Calculated properties

kusachiite (CuBi2O4), (0 0 1) face, terminated by CuO4 over 4 Bi
functional: DFT (r2SCAN)
Cu magnetic moment (topmost sites, within atomic spheres): 0.61 μ_B

GaFe3Ge2 (10-11) surface (space group P6/mmm, hexagonal), terminated by a half layer of Fe over Ge
functional: DFT (r2SCAN)
Fe magnetic moment (topmost sites, within atomic spheres): 2.87 μ_B

WCuO4 (1 1 0) surface (space group P-1, triclinic), terminated by O over WO
functional: DFT (r2SCAN)
Cu magnetic moment (topmost sites, within atomic spheres): 0.67 μ_B

SrNi2As2O8 (01-12) surface (space group R-3, rhombohedral), terminated by O over Ni
functional: r2SCAN+U
Ni magnetic moment (topmost sites, within atomic spheres): 1.64 μ_B